Al-doped Σ3 (111)[1-10] symmetric tilt grain boundary of fcc Ir, 0.77 nm² per solute atom / r2SCAN meta-GGA (remark: not checked against measurements) / solute energy at the most stable free-surface site on either side of the fracture, relative to substitutional solution in bulk Ir (negative = segregates): -0.35 eV